Crystal  measured  Functional  Remark  Result
monolayer HfS2 on TiN(100)  -  r²SCAN+rVV10 with HSE06 band edges  this method failed a lab check: a barrier's change between two contacts, against spectra  φBn 0.234 eV; φBp 1.82 eV
copper(111) in contact with lead fluoride (111) (fluorite structure)  -  r²SCAN+rVV10 with HSE06 band edges  -  φBn 2.32 eV
magnesium/silicon(111)  Mg on Si: Schottky barrier for electrons = 0.4 eV (300 K), Schottky barrier for holes = 0.56 eV (single crystal, (111) face, p-type, C-V)  r²SCAN with HSE06 band edges  -  φBn 0.459 eV; φBp 0.660 eV
aluminum niobate (110) with a gold(111) overlayer  -  r²SCAN+rVV10 with HSE06 band edges  this method failed a lab check: a barrier's change between two metals on one substrate  φBn 1.84 eV; φBp 3.28 eV
nickel tungstate (120) with a monoclinic molybdenum dioxide (10-1) overlayer  -  r²SCAN+rVV10 with HSE06 band edges  this method failed a lab check: a barrier's change between two metals on one substrate  φBn 1.21 eV; φBp 2.68 eV
KYS2(0001) with a lead(111) overlayer, fit 2  -  r²SCAN+rVV10 with HSE06 band edges  this method failed a lab check: a barrier's change between two metals on one substrate  φBn 2.88 eV; φBp 0.371 eV
Ba3P4(010) with a CuAu3(110) overlayer  -  r²SCAN+rVV10 with HSE06 band edges  this method failed a lab check: a barrier's change between two metals on one substrate  φBn 0.478 eV; φBp 0.592 eV
Ru on InP(110)  Ru on InP: Schottky barrier for holes = 0.85 eV (in hydrogen)  r²SCAN with HSE06 band edges  this method failed a lab check: a barrier's change between two contacts on one III–V crystal; this method failed a lab check: a barrier's change between two nitrides or other such compounds on Si or Ge  φBn 0.0588 eV; φBp 1.28 eV
monolayer α-In2Se3 (octahedral indium down) supported on molybdenum disilicide (110)  -  r²SCAN+rVV10 with HSE06 band edges  this method failed a lab check: a barrier's change between two contacts, against spectra  φBn -0.558 eV; φBp 2.10 eV
nickel(111) in contact with beryllium aluminate (100) (olivine structure)  -  r²SCAN+rVV10 with HSE06 band edges  -  φBn 5.16 eV
monolayer WSSe (S side down) supported on Ti3C2Cl2  -  r²SCAN+rVV10 with HSE06 band edges  this method failed a lab check: a barrier's change between two contacts, against spectra  φBn 0.622 eV; φBp 1.31 eV
BaMg2Sb2(0001) with a hafnium(0001) overlayer  -  r²SCAN+rVV10 with HSE06 band edges  this method failed a lab check: a barrier's change between two metals on one substrate  φBn 0.207 eV; φBp 0.959 eV
barium triselenide (001) with a Ti5Te4(110) overlayer  -  r²SCAN+rVV10 with HSE06 band edges  this method failed a lab check: a barrier's change between two metals on one substrate  φBn 0.420 eV; φBp 1.44 eV
lanthanum niobate (010) with a gold(110) overlayer  -  r²SCAN+rVV10 with HSE06 band edges  this method failed a lab check: a barrier's change between two metals on one substrate  φBn 1.58 eV; φBp 3.68 eV
Pnma NiSi(001) on F-43m AlSb(110)  -  r²SCAN+rVV10 with HSE06 band edges  this method failed a lab check: a barrier's change between two metals on one substrate  φBn 0.921 eV; φBp 0.633 eV
silver oxide (110) with a dinickel silicide (101) overlayer  -  r²SCAN+rVV10 with HSE06 band edges  this method failed a lab check: a barrier's change between two metals on one substrate  φBn 0.211 eV; φBp 0.820 eV
gold(111) in contact with titanium dioxide (110) (brookite structure)  Au on TiO2: Schottky barrier for electrons = 1.1 eV (approximate)  r²SCAN+rVV10 with HSE06 band edges  -  φBn 0.590 eV
monolayer InSe on NiAl(110)  -  r²SCAN+rVV10 with HSE06 band edges  this method failed a lab check: a barrier's change between two contacts, against spectra  φBn 0.491 eV; φBp 1.92 eV
Fm-3m ThN(100) on Pm-3m PbTiO3(100)  -  r²SCAN+rVV10 with HSE06 band edges  this method failed a lab check: a barrier's change between two metals on one substrate  φBn 0.167 eV; φBp 2.54 eV
monolayer MoSe2 on Co(0001)  -  r²SCAN+rVV10 with HSE06 band edges  this method failed a lab check: a barrier's change between two contacts, against spectra  φBn 0.684 eV; φBp 1.12 eV
cubic zirconia(110) with a zirconium dodecaboride (110) overlayer  -  r²SCAN+rVV10 with HSE06 band edges  this method failed a lab check: a barrier's change between two metals on one substrate  φBn 1.28 eV; φBp 3.72 eV
Pm-3m RuAl(110) on I-42d CuGaTe2(110)  -  r²SCAN+rVV10 with HSE06 band edges  this method failed a lab check: a barrier's change between two metals on one substrate  φBn 0.543 eV; φBp 0.657 eV
zirconium molybdate (001) with a molybdenum phosphide (10-10) overlayer  -  r²SCAN+rVV10 with HSE06 band edges  this method failed a lab check: a barrier's change between two metals on one substrate  φBn 0.590 eV; φBp 3.74 eV
Pm-3m SrTl(110) on Amm2 BaTiO3(010)  -  r²SCAN+rVV10 with HSE06 band edges  this method failed a lab check: a barrier's change between two metals on one substrate  φBn 0.132 eV; φBp 3.38 eV